Formula  System  Method  Remark  Result
bare ruthenium(0001)  reaction Hf(NO3)4 → HfN4O12* (with its ring open) at a full inhibitor layer of acetylacetone (enol) (bound by Hacac → C5H7O2* + ½ H2; 2.5 per nm²), less one molecule per cell,, surface cell area 1.57 nm²  optB88-vdW//r²SCAN+rVV10  not checked against measurements; other bonds change too  apparent barrier (transition state vs. separated reactants) -4.48 eV; ΔE, separated reactants → adsorbed products -5.75 eV
amorphous SiO2 with 4.1 OH per nm²  reaction Mo(cht)(CO)3 → Mo(cht)(CO)2* + CO (Mo(cht)(CO)3 = tricarbonyl(cycloheptatriene)molybdenum) at a full inhibitor layer of (dimethylamino)trimethylsilane (bound by SiMe3(NMe2) + H* → SiC3H9* + C2H7N; 2.8 per nm²), less one molecule per cell,, 1.45 nm² cell  optB88-vdW//r²SCAN+rVV10  not checked against measurements; from a constrained structure, not a true saddle; one patch of a glass that a learned potential made; the slab has a lower form  apparent barrier (transition state vs. separated reactants) 1.03 eV; ETS − EIS, with the adsorbed state as initial state (IS) 2.03 eV; increase in TS energy caused by the inhibitor, relative to the uninhibited surface, each at its best site 0.62 eV
non-crystalline Si3N4 with 4.3 surface NH2 and 4.3 surface NH per square nanometer  reaction Mo(CO)6 → MoC6O6(NH2)* (in which the surface's Si-N bond parts, with what it took from the surface in brackets) at a full inhibitor layer of acetic acid (bound by AcOH + NH2* → C2H3O2* + NH3; 4.3 per nm²), less one molecule per cell,, surface cell area 1.16 nm²  rev-vdW-DF2//r²SCAN+rVV10  not checked against measurements; its edge-sharing tetrahedra may be unusually reactive; one patch of a glass that a learned potential made; the slab has a lower form  apparent barrier (transition state vs. separated reactants) 1.09 eV; ETS − EIS, with the adsorbed state as initial state (IS) 1.55 eV; increase in TS energy caused by the inhibitor, relative to the uninhibited surface, each at its best site 0.05 eV; ΔE, separated reactants → adsorbed products -0.44 eV
bare tungsten(110)  reaction [C2H3O2]* + Mo(cht)(CO)3 → [C2H3O2]Mo(cht)(CO)2* + CO (Mo(cht)(CO)3 = tricarbonyl(cycloheptatriene)molybdenum) at a full inhibitor layer of acetic acid (bound by AcOH → C2H3O2* + ½ H2; 7.4 per nm²), less one molecule per cell,, surface cell area 1.48 nm²  rev-vdW-DF2//r²SCAN+rVV10  not checked against measurements; a lower path may exist; from a constrained structure, not a true saddle  apparent barrier (transition state vs. separated reactants) 2.04 eV; ETS − EIS, with the adsorbed state as initial state (IS) 2.48 eV